Task: estimate the PBE+D3(BJ) result for WSeTe in Pm (+1% biaxial strain in the (001) plane).
Answer: longest distance from Te to its first shell of neighbours 2.824 Å and strain normal to the (001) plane -1.415 %

Q: What does GGA-PBE give for marcasite iron ditelluride (-2% [010] uniaxial strain)?
A: The longest distance from Te to its first shell of neighbours is 2.566 Å and the mean transverse strain is 0.325 %.